Calculated properties

With DFT-PBEsol, we obtain for yttrium-doped HfO$_2$ in the polar Pca2_1 phase, Y on 6.25% of cation sites with compensating V_O on 1.56% of O sites ((111) film at +3% biaxial strain, one quasi-random Hf30Y2O63 cell, uniform polarization reversal through the tetragonal structure) (remark: the same calculation in r2SCAN+rVV10 missed its lab check; the tetragonal structure is no minimum here, so the path may pass by others; real films switch at far lower fields) an intrinsic coercive field from the path's steepest slope (forward) of 14.6 MV/cm and an intrinsic coercive field from the path's steepest slope (backward) of 4.6 MV/cm.

Calculations on a vanadium dopant on an aluminum site in InAl$_7$N$_8$ [Cm] (an ordered alloy, on the 4b site with 4 N neighbours at a mean 1.90 Å) with DD-RSH-CAM yield a distance from the V atom to its nearest neighbour, N (charge +2) of 1.78 Å, a displacement of the V atom from the lattice site (charge +2) of 0.02 Å, a distance from the V atom to its nearest neighbour, N (charge +1) of 1.86 Å, a displacement of the V atom from the lattice site (charge +1) of 0.04 Å, a distance from the V atom to its nearest neighbour, N (charge 0) of 1.97 Å and a displacement of the V atom from the lattice site (charge 0) of 0.04 Å.

With r2SCAN+rVV10, we obtain for the band of the bend of OH bonded to two Zn (mixed with the bend of OH bonded to Ga; bend of OH bonded to Al and Zn; the higher in wavenumber of 2 such; one mode per cell) at the reacting site after the step O-AlCl2* + H2O → O-AlCl(OH)* + HCl (earlier: AlCl3 monomer binds at O-H and loses Cl as HCl) on amorphous InGaZnO$_4$ surface model (OH coverage = 6.9 nm⁻²) (1.2 nm² cell) (remark: such values missed their lab check in r2SCAN+rVV10; one small patch, and a learned potential made the glass; noisy force constants; the product may have lower forms) a harmonic wavenumber of 851 cm-1.

With r2SCAN+rVV10, we obtain for the reaction W-O + NH3 → W-NH2 + H-O of one molecule with one W-O bond in a-WO$_3$ (at one 1.69 Å bond picked as typical, with the attacked W bonded to 6 O, and the leaving O to 1 W) (remark: a learned potential made the glass; other bonds change too; its cells are open ones, with large voids) a zero-point correction to the energy of the molecule beside the bond before it reacts (relative to the free gas and the empty glass) of 0.13 eV.